First-principles data

* Mg1 Rh8 Y3 in Cm: r²SCAN unit cell dimension a 9.120 angstrom, b 5.265 angstrom, c 9.110 angstrom
* Ag1 Ge1 In1 O4 in I-4, (100) facet, 8.1 Å film: SOGGA (remark: doubtful: it includes the strain energy of another functional's geometry) surface energy γ 0.71 J m⁻²